- a-HfO2 with a surface OH coverage of 6.7 per nm², octylphosphonic acid adsorbed, 2.39 nm² supercell, gas pressure 10 Pa: transition-state theory on rev-vdW-DF2//r²SCAN+rVV10 (remark: not checked against measurements; one patch of a glass that a learned potential made) log10 of the equilibrium fractional coverage by the intact molecule at 250 °C, ignoring reactions 0.0
- clean TiN(100), reaction [C4H9S]* + AlHMe2 → Me* + [C4H9S]AlHMe (AlHMe2 = hydridodimethylaluminium) at a full inhibitor layer of butanethiol (bound by BuSH → C4H9S* + ½ H2; 5.6 per nm²), less one molecule per cell,, 1.78 nm² supercell, gas pressure 10 Pa: transition-state theory on optB88-vdW//r²SCAN+rVV10 (remark: not checked against measurements; from a constrained structure, not a true saddle; other bonds change too; the products lie above the transition state; the reference layer relaxed to a lower form; the top may be a constrained point on the way into the layer; with estimated vibrations) log10 of the net turnover frequency in s⁻¹ at 150 °C, neglecting competing reactions -5.6, log10 of the net turnover frequency in s⁻¹ at 250 °C, neglecting competing reactions -4.5, log10 of the net turnover frequency in s⁻¹ at 350 °C, neglecting competing reactions -4.1